## F-terminated monoclinic HfO$_{2}$(001) (7.6 bridging F/nm²), surface Hf atom (bonded to 5 O and 2 F, and to F of the adsorbate; 1.5 Å below the adsorbate-free surface's top heavy atom) beside intact adsorbed MoF6, areal coverage of 0.95 per square nanometer
PBEsol ΔSCF on r²SCAN+rVV10 geometries results
remark: its lab check passed, but had no case like this; one of several forms of this termination; the surface is metastable, as it has a lower form; partly dissociated, with a bond stretched by over 18%; its calibration, in a metal, may not carry over; at best metastable, as a reacted form is lower; less sure for a transition metal in a compound
core-level Hf 4f7/2 binding energy (from the vacuum level of the adsorbate-free surface, calibrated to one measured line): 22.77 eV